Pt₃Cd₃Ga₂ (space group Pmm2) / optB86b-vdW / D(E) averaged from about 0.2 eV below to about 0.2 eV above EF 0.327 states/eV per atom
Rh (space group Fm-3m) / BLYP / D(E) averaged from about 0.2 eV below to about 0.2 eV above EF 1.539 states/eV per atom / average Fermi velocity 5.366 10⁵ m/s
LaPdIn₂ (space group Cmmm) / r²SCAN+rVV10 / D(E) averaged from about 0.2 eV below to about 0.2 eV above EF 0.509 states/eV per atom
CoNi₂Si₆ (space group I4/mmm), ε_[100] = -1%, uniaxial / DFT (PBEsol) / D(E) averaged from about 0.2 eV below to about 0.2 eV above EF 0.165 states/eV per atom
Cr3Si-type Ti₃Pt, ε_[111] = +1.5%, uniaxial / DFT (PBE) / D(E) averaged from about 0.2 eV below to about 0.2 eV above EF 1.248 states/eV per atom / E_strain 1.488 meV/atom / tension-positive uniaxial stress 2.153 GPa
LiInOTe (space group Pmm2), -2.25% biaxial strain in the (001) plane, other dimensions held / DFT (PBE) / D(E) averaged from about 0.2 eV below to about 0.2 eV above EF 0.255 states/eV per atom / average Fermi velocity 4.893 10⁵ m/s / E_strain 7.206 meV/atom / mean in-plane normal stress in the tension-positive convention -2.419 GPa
NiCoSi4 (space group R-3m) / DFT (PBE) / D(E) averaged from about 0.2 eV below to about 0.2 eV above EF 0.192 states/eV per atom
Ti4C3N (space group Pm-3m), +3% uniaxial strain along [001] / r2SCAN meta-GGA / D(E) averaged from about 0.2 eV below to about 0.2 eV above EF 0.209 states/eV per atom / E_strain 12.32 meV/atom / tension-positive uniaxial stress 12.59 GPa
bcc potassium, at 1 GPa / AM05 / D(E) averaged from about 0.2 eV below to about 0.2 eV above EF 0.698 states/eV per atom / average Fermi velocity 8.354 10⁵ m/s / isotropically averaged Drude plasma energy 4.455 eV / ρ0λ averaged over transport directions 19.75 10⁻¹⁶ Ω m² [experiment: K (Im-3m) at ambient pressure: plasma energy = 3.84 eV (300 K, extrapolated from infrared, Drude fit from infrared)]
TiTa2W2Cr (space group C2/m), +3.6% uniaxial strain along [100] / DFT (PBE) / D(E) averaged from about 0.2 eV below to about 0.2 eV above EF 0.447 states/eV per atom
InGaBi₂ (space group P3m1) / DFT-LDA / D(E) averaged from about 0.2 eV below to about 0.2 eV above EF 0.108 states/eV per atom
FeB-type TiSi (space group Pnma), -2% uniaxial strain along [100] / DFT-LDA / D(E) averaged from about 0.2 eV below to about 0.2 eV above EF 0.287 states/eV per atom / E_strain 3.392 meV/atom / tension-positive uniaxial stress -3.782 GPa
NiCu (space group P6̄m2) / DFT (PBEsol) (remark: doubtful) / D(E) averaged from about 0.2 eV below to about 0.2 eV above EF 0.820 states/eV per atom / spin polarization ratio near the Fermi energy -15.97 % / largest single-site spin moment (m_max) 0.125 μ_B
FeB-type lanthanum monosilicide (space group Pnma) / PBE+D4 / D(E) averaged from about 0.2 eV below to about 0.2 eV above EF 0.828 states/eV per atom
CuBiF₄ (space group Cmmm), at 8 GPa / r2SCAN meta-GGA (remark: doubtful) / D(E) averaged from about 0.2 eV below to about 0.2 eV above EF 0.371 states/eV per atom
IrPtCuAl₃ (space group P4mm) / MS2 / D(E) averaged from about 0.2 eV below to about 0.2 eV above EF 0.309 states/eV per atom
PtAl₃ (space group P4/mmm) / PBEsol+SOC / D(E) averaged from about 0.2 eV below to about 0.2 eV above EF 0.330 states/eV per atom / average Fermi velocity 8.264 10⁵ m/s
InBP2 (space group P3m1) / LDA (VWN) / D(E) averaged from about 0.2 eV below to about 0.2 eV above EF 0.144 states/eV per atom
titanium disulfide (space group P3̄m1), +2.25% axial strain along [112̄0] at fixed cross-section / WC (remark: doubtful) / D(E) averaged from about 0.2 eV below to about 0.2 eV above EF 0.176 states/eV per atom
V₂MoRu (space group Fm3̄m), at 4.5 GPa / WC / D(E) averaged from about 0.2 eV below to about 0.2 eV above EF 0.533 states/eV per atom
Ge₂C₃ (space group R3m), at 6 GPa / DFT-LDA / D(E) averaged from about 0.2 eV below to about 0.2 eV above EF 0.154 states/eV per atom
K₂SnWO₆ (space group P4/mmm) / DFT (PBEsol) / D(E) averaged from about 0.2 eV below to about 0.2 eV above EF 0.084 states/eV per atom
Pb₂NbSnO₆ (space group P4/mmm) / BLYP / D(E) averaged from about 0.2 eV below to about 0.2 eV above EF 0.229 states/eV per atom
Ni3CuIn2 (space group P-6m2), at 12 GPa / r2SCAN meta-GGA / D(E) averaged from about 0.2 eV below to about 0.2 eV above EF 0.465 states/eV per atom